| Formula | System | Theory | Remark | Zinc–carbon bond length in the adsorbate [Å] | Longest C–C bond in the adsorbed species [Å] |
|---|---|---|---|---|---|
| (CH3)3CN-precovered Mo(110) (2.9 (CH3)3CN per nm²) with adsorbed Zn(C2H5)2 | 1.75 nm² cell | rev-vdW-DF2 | an adsorbed state may be short-lived; only a state on top of the layer, and a chemisorbed one may have been missed; it may split as it lands | 1.95 | 1.54 |